Calculated properties

MnCu$_{4}$In(20-21) surface (space group No. 186); r²SCAN; surface formation energy: 1.49 J/m²
Sn5SbTe4 (space group I4/mmm), (110) surface; r2SCAN+rVV10; surface formation energy: 0.38 J/m²
Ca$_{5}$Au$_{3}$(001) surface (space group No. 140); r2SCAN+rVV10; surface formation energy: 0.70 J/m²
Tm4NiIn (space group F-43m), (110) surface, no spin; r²SCAN; surface formation energy: 1.28 J/m²
A15 Ti$_{3}$Hg(211) surface; r²SCAN; surface formation energy: 1.94 J/m²
Ba$_{2}$ZnAs$_{2}$(130) surface (space group No. 72); r²SCAN; surface formation energy: 0.49 J/m²
CuMnHfS$_{4}$(110) surface (space group No. 74); r²SCAN; surface formation energy: 0.56 J/m²
YAG (yttrium aluminum garnet), (110) face; r²SCAN; surface formation energy: 2.31 J/m²